Calculated properties

Compound; Space group; Case; Theory; Remark; Result; measured
Al5GaN6; Cm, monoclinic; neutral N vacancy (site 6 of 6), calculated in a cell of 36 atoms; DFT (LDA); -; "net spin magnetization integrated over the cell 0.925 μB; largest single-site spin moment (m_max) 0.038 μB"; -
TiSb2; I4/mcm, tetragonal; Ga-on-Sb substitution, substitution level 1/16; SCAN; -; density of electronic states g(E) within roughly 0.4 eV on either side of the Fermi level 0.428 states/eV per atom; -
Ti3La4O12; R-3, rhombohedral; neutral H interstitial, calculated in a cell of 38 atoms; DFT-PBE; -; largest single-site spin moment (m_max) 0.175 μB; -
2H-SnS2; -; Bi-on-Sn substitution, -2.4% biaxial strain in the (0001) plane, 1/9 doping; MACE-MPA-0+D3(BJ) (machine-learned potential); -; substitution energy E_sub 1.31 eV; -
Heusler GaMnCo2; -; neutral Ga-on-Co antisite defect, 32-atom host supercell, chemical potentials taken from the elemental phases; DFT (LDA); doubtful: it includes the strain energy of another functional's geometry; defect formation enthalpy ΔHf 0.73 eV; -
Al2Sc3N5; R-3m, rhombohedral; neutral Sc vacancy (site 2 of 2), calculated in a cell of 40 atoms; RPBE; doubtful: the moment doesn't fit the electron count, so bands are partly filled on this k-mesh; "computed widest band gap in the vicinity of the Fermi level 0.861 eV; computed E_gap (HOMO-LUMO) 0.000 eV"; -
WMo2S6; -; sheet; DFT-HSE06; -; "computed widest band gap in the vicinity of the Fermi level 2.328 eV; computed E_gap (HOMO-LUMO) 2.328 eV"; -
MgBaC2O6(11-20) surface; R-3m, rhombohedral; 5.0 Å thick; DFT (LDA); -; CBM depth below vacuum 2.87 eV; -
Co; Fm-3m; -; DFT-PBEsol; -; "lattice parameter a 3.462 Å; calculated density 9.433 g/cm^3; average distance from each atom to its closest neighbor 2.448 Å; minimum nearest-neighbour distance 2.448 Å"; a = 3.544 Å (β, fcc, 298 K), density 8.8 g/cm³ (fcc, 298 K)
SnGeSi4; Imm2, orthorhombic; -; DFT-PBEsol; without LO-TO splitting; top zone-centre optical mode 459 1/cm; -
PtTiSi(010) surface; Pnma, orthorhombic; 9.4 Å thick; r2SCAN+SOC; doubtful: it includes the strain energy of another functional's geometry; surface energy 2.42 J/m²; -
HgKSb; P-6m2, hexagonal; -; DFT-PBE; -; density of electronic states g(E) within roughly 0.4 eV on either side of the Fermi level 0.081 states/eV per atom; -